First-principles data

Task: estimate the SCAN result for the (100) surface of InGaN2 in Pmn21 (10.2 Å film) (remark: doubtful: it includes the strain energy of another functional's geometry).
Answer: E_surf 1.54 J/m²

Task: estimate the rev-vdW-DF2 result for trigonal platinum sulfide (PtS2) in P-3m1, #164.
Answer: harmonic average of the effective mass of holes over crystal directions 0.758 mₑ